BLYP run on barium tin telluride BaSn2Te3 [P-3m1] finished: orientationally averaged effective hole mass (harmonic average) = 0.235 m_0
PBEsol run on lanthanum rhodium silicide LaRhSi [P4/nmm] (remark: without LO-TO splitting) finished: highest Γ-point phonon frequency = 331 cm-1
HSE06 run on ordered Zr0.5Ti0.5ZnSi2 [P4mm] finished: density of states N(E) averaged over approximately EF ± 0.2 eV = 0.284 states/eV per atom
PBEsol run on rubidium potassium platinum carbide RbKPtC2 [P3m1] finished: minimum optical phonon frequency ω_min at the Γ point (imaginary modes negative) = 42.40 cm-1